Simulation summary

With r²SCAN molecular dynamics, we obtain for a PKA on the Ga sublattice of As₂GaIn (ZB with CuAu ordering, 4 As nearest neighbours, 144-atom cell, 0 K, PKA direction [0.79 -1 -0.08], 30° off the nearest-neighbour bond, straight-line miss distance 0.6 Å at the Ga atom 4.1 Å ahead) (remark: not checked against measurements; from the kinematics of one head-on collision with a free atom) a minimum xenon ion kinetic energy to reach the recoil threshold for any stable defect of 13.8 eV and an E_min of electrons to transfer Ed (any surviving defect) of 306 keV.
With r²SCAN molecular dynamics, we obtain for a PKA on the W sublattice of tungsten(IV) selenide (2H, PKA with 6 Se neighbours, 150 atoms, T = 0 K, r2SCAN+rVV10 lattice, direction [-0.32 1 -0.68 -0.47], 16° from the closest bond vector, passing 0.7 Å from the Se atom 2.4 Å ahead) (remark: not checked against measurements; the damage lies in a narrow window, as a stronger kick left none; from the kinematics of one head-on collision with a free atom) a minimum xenon ion kinetic energy to reach the recoil threshold for any stable defect of 29.2 eV and an E_min of electrons to transfer Ed (any surviving defect) of 1130 keV.
Calculations on a recoiling Te atom in Sb2Te3 (tetradymite structure, bonded to 3 Sb, 140-atom cell at 0 K, at r2SCAN+rVV10's lattice, kicked about 3° off [10-10], 64° from pointing at a bonded neighbour, on a line that passes 1.8 Å from the Sb atom 4.9 Å ahead) with r²SCAN molecular dynamics (remark: not checked against measurements; from the kinematics of one head-on collision with a free atom) yield a minimum xenon ion kinetic energy to reach the recoil threshold for any stable defect of 7.93 eV and an E_min of electrons to transfer Ed (any surviving defect) of 345 keV.
With r²SCAN molecular dynamics, we obtain for a PKA on the Ga sublattice of gallium mononitride (P6₃mc, hexagonal) (wurtzite (B4), 4-fold coordinated by N, 192-atom box at 0 K, initial momentum tilted about 3° from [101̄0] and 59° from the bond vector toward a neighbor, with the N atom 3.7 Å ahead lying 0.6 Å off the recoil axis) (remark: not checked against measurements; from the kinematics of one head-on collision with a free atom) a minimum xenon ion kinetic energy to reach the recoil threshold for any stable defect of 54.2 eV and an E_min of electrons to transfer Ed (any surviving defect) of 851 keV.
With r²SCAN molecular dynamics, we obtain for a PKA on the N sublattice of disilicon dinitride oxide (sinoite structure, axes c < b < a, PKA bonded to 3 Si, 200-atom supercell, 0 K, recoil about 3° off [001] and 63° from the nearest bond direction, impact parameter 0.2 Å to the N atom 4.8 Å ahead) (remark: this method missed its lab check in oxides; from the kinematics of one head-on collision with a free atom) a minimum xenon ion kinetic energy to reach the recoil threshold for any stable defect of 169 eV and an E_min of electrons to transfer Ed (any surviving defect) of 293 keV.
With r²SCAN molecular dynamics, we obtain for a recoiling F atom in AlF3 (α-AlF3 structure, bonded to 2 Al, 176-atom cell at 0 K, kicked about 3° off [11-20], 39° from pointing at a bonded neighbour, on a line that passes 0.2 Å from the F atom 4.8 Å ahead) (remark: not checked against measurements; from the kinematics of one head-on collision with a free atom) a minimum xenon ion kinetic energy to reach the recoil threshold for any stable defect of 48.9 eV and an E_min of electrons to transfer Ed (any surviving defect) of 161 keV.